Compound, Functional, "C–H distance in the transition state, breaking bond [Å]", Magnitude of the imaginary frequency at the transition state in the rigid-slab approximation [cm-1], net charge on the adsorbate at the saddle point (Bader partitioning) [e], Change in forward activation energy on including zero-point energy [eV]
dissociation of adsorbed CH₃C(C)C(CH₃)CHO into adsorbed CH₃C(C)C(CH₃)CO and H on Ru(10-15), rev-vdW-DF2, 1.58, 837, -1.25, -0.12